Crystal & Symmetry & Case & measured & Method & Remark & Result \\
\hline
NH4AlGeO4 & I-4 & - & - & DFT (r2SCAN) & - & formation energy from the elements -1.5 eV/atom \\
LiAl3O4(OH)2 & R3m & - & - & hybrid DFT (HSE06) & - & computed minimum direct band gap 7.98 eV \\
Ra2TiO4 (011) surface & P21/c & - & - & DFT (r2SCAN) & - & surface energy σ 0.7 J m-2 \\
GaAsO4 & I41md & - & GaAsO4 (P3121): formation enthalpy -240.6 kcal/mol (298 K) & DFT (r2SCAN) & - & formation energy from the elements -1.6 eV/atom \\
Ba2MgB6O12 & R-3 & - & - & hybrid DFT (HSE06) & - & formation energy from the elements -2.8 eV/atom \\
Pb5Te4I & I4/m & - & - & DFT (r2SCAN) & - & magnetization M 0.0 Bohr magnetons per atom \\
TaMo & Imma & - & - & DFT (r2SCAN) & - & density ρ 13.80 g/cm3; energy relative to the most stable decomposition products 6 meV atom⁻¹; cohesive energy 6.99 eV/atom; total DOS at the Fermi energy 0.59 per eV per atom \\
Sr2RhVO6 & I4/m & - & - & hybrid DFT (HSE06) & - & computed band gap 1.7 eV \\
SnGe3S4 & R3 & - & - & HSEsol & - & average volume per atom 23 Å^3/atom \\
MnIrO4 & Cmmm & double counting: following, bands: r2scan, kelvin: 600 & - & r2SCAN+DMFT at 600 K & with mostly assumed scattering & S²σ (paramagnetic, DMFT, T = 600 K) 0.1 μW/(cm K²); electronic contribution to the thermal conductivity of the paramagnetic phase at 600 K (DMFT) 6.5 W/(m·K) \\
Sc2Nb2AlC3 & P63/mmc & - & - & DFT (PBEsol) & - & density ρ 5.13 g/cm3; energy relative to the most stable decomposition products 22 meV atom⁻¹; total DOS at the Fermi energy 0.31 per eV per atom \\
W3Si2 (001) surface & I4/mmm & - & - & DFT (r2SCAN) & - & surface energy σ 2.1 J m-2 \\
KPd2Se3 & P-3m1 & - & - & r2SCAN+rVV10 & - & minimum directional electron effective mass 0.35 m0; electron effective mass in the heaviest direction 11.08 m0; splitting between the lowest and next conduction bands at the conduction band minimum 0.73 eV; smallest splitting between the lowest and next conduction bands near the conduction band minimum 0.51 eV; energy separation between the CBM and the opposite-spin conduction band edge 0.00 eV; smallest principal effective mass of holes 0.83 m0 \\
Zn2AuAlTe4 (110) surface & I-42m & - & - & r2SCAN+rVV10 & - & surface energy σ 0.4 J m-2 \\
chalcopyrite BeSiAs2 & I-42d & temperature: 300 & - & Boltzmann equation in the hybrid HSE06 & - & average lattice thermal conductivity at 300 K from the Boltzmann transport equation (HSE06) 138.20 W/(m·K); smallest principal value of the HSE06 BTE lattice thermal conductivity tensor at 300 K 137.21 W/(m·K); ratio of largest to smallest principal lattice thermal conductivity at 300 K from the phonon Boltzmann equation at the HSE06 level 1.02; mode-averaged relative phonon linewidth ⟨Γ/ω⟩ (HSE06 + BTE, 300 K) 0.19 %; proportion of lattice thermal conductivity due to interband phonon tunnelling at 300 K (Boltzmann transport, HSE06) 0.35 % \\
wurtzite SiC & - & temperature: 300 & SiC (hexagonal α, P63mc): thermal conductivity 490 W/(m K) (single crystal, in the basal plane, 298 K) & hybrid DFT (HSE06) & - & BTE-calculated κ_latt in the direction of easiest heat flow at 300 K (DFT-HSE06) 554.07 W/(m·K); directionally averaged lattice thermal conductivity κL of the isotopically pure crystal at 300 K from the HSE06 phonon BTE 602.16 W/(m·K); relative contribution of four-phonon processes to the scattering of heat-carrying modes at 300 K, from the Boltzmann transport equation with HSE06 1.3 %; MFP below which phonons contribute 50% of κ_lat at 300 K (HSE06, BTE) 1118.9 nm; HSE06 lattice thermal conductivity in the a direction at 300 K from the phonon BTE 554.07 W/(m·K); lattice contribution to the thermal conductivity along b at 300 K (Boltzmann transport, HSE06 hybrid functional) 554.07 W/(m·K) \\
Pd5Cd2In2 (110) surface & I4/mmm & - & - & DFT (r2SCAN) & - & E_vac − EF 4.5 eV \\
ScZrSe2 & P-6m2 & - & - & DFT (PBEsol) & - & formation energy from the elements -1.5 eV/atom \\
TiCu3Si & P4/nmm & spin-orbit: if heavy & - & DFT (r2SCAN) & - & electron-phonon resistivity at 300 K along the direction of highest conductivity 9.47 μΩ-cm; ρ_max/ρ_min over crystal directions 1.37; phonon-limited resistivity at 77 K from the Ziman formula (r2SCAN, including any spin-orbit correction) 1.24 μΩ-cm; (1/ρ)(dρ/dT) of the phonon-limited resistivity at 300 K in r2SCAN with any SOC correction 0.386 % per K; r2SCAN Drude scattering time τ of electrons at 300 K, including any SOC correction 19.9 fs; r²SCAN intraband plasma frequency with spin-orbit coupling correction, if any 4.86 eV \\
Hf3C2N (01-13) surface & P-3m1 & - & - & DFT (r2SCAN) & - & E_vac − EF 3.4 eV \\
(SF3)(BF4) & P23 & - & - & HSE06+D3 & - & magnetization M 0.0 Bohr magnetons per atom \\
TiTa3S8 & P-3m1 & - & - & DFT (r2SCAN) & - & Ep,mid/Ep,max of the three principal plasma energies 1; solar absorptance of a flat surface 58 %; negative of the ratio of the real to the imaginary part of the permittivity at 1064 nm 0.00; reflectance at 1064 nm 45 %; variation of reflectance R with polarisation at 1064 nm 23 points \\
FeGaAl2O6 & R3 & temperature: 300, grain: 20 & - & Boltzmann equation in r2SCAN+U & - & average phonon linewidth-to-frequency ratio at 300 K from the Boltzmann transport equation with r2SCAN+U 1.30 %; wave-like tunneling fraction of the lattice thermal conductivity at 300 K from the Boltzmann transport equation with r2SCAN+U 3.00 % \\
Li2Y4Sc2N7 & R-3m & - & - & DFT (r2SCAN) & - & G-modulus 105 GPa; Young's modulus 257 GPa \\
Pd2TeSe2 & R-3m & - & - & rev-vdW-DF2 & - & formation energy from the elements -0.3 eV/atom \\
HfSiO4 & I41/amd & gap: HSE06 & - & the Bethe-Salpeter equation (on r2SCAN's bands) & - & BSE-calculated electron–hole binding energy of the lowest-lying spin-singlet exciton 1.205 eV; E(first non-dark singlet) − E(S1) 0.000 meV; exciton singlet–triplet splitting 124.9 meV \\
Ra4Ba2Hf5TiO18 & C2/m & - & - & DD-r2SCANH with spin-orbit coupling & - & computed band gap 4.9 eV \\
ZrIBr & Pnnm & - & - & DFT (r2SCAN) & - & density ρ 5.59 g/cm3; energy relative to the most stable decomposition products 28 meV atom⁻¹; cohesive energy 4.00 eV/atom \\
In2TeO6 (10-11) surface & P312 & - & - & DFT (r2SCAN) & may be polar & surface energy σ 1.2 J m-2 \\
double perovskite Ba2ZnMoO6 & - & - & - & r2SCAN+U & - & formation energy from the elements -2.6 eV/atom \\
CaLaZnNbN4 & I-4 & - & - & DFT (r2SCAN) & - & bulk elastic modulus 109 GPa \\
B2AsP & P-4m2 & temperature: 300 & - & DFT (r2SCAN) & - & maximum directional lattice thermal conductivity at 300 K from the Boltzmann transport equation with r2SCAN 441.15 W/(m·K); κL (avg., isotopically pure, 300 K, r2SCAN-BTE) 437.19 W/(m·K); Γ_4ph/Γ_total of heat-carrying phonons at 300 K (r2SCAN, BTE) 4.4 %; r2SCAN BTE mean free path Λ50 at 50% thermal conductivity accumulation at 300 K 750.1 nm; κph,a (300 K, r2SCAN BTE) 441.15 W/(m·K); component of the lattice thermal conductivity tensor along b at 300 K (DFT-r2SCAN, BTE) 441.15 W/(m·K) \\